monoclinic W4NbTa2 in #8, vanadium replacing Ta (8-fold site), substituted fraction x = 1/8 / DFT-PBEsol / density of states within about 0.4 eV of the Fermi level 0.658 states/eV per atom
trigonal Pb2MgS2Se in #164, (11-20) surface, slab thickness = 8.1 Å / HISS / computed smallest direct gap 2.651 eV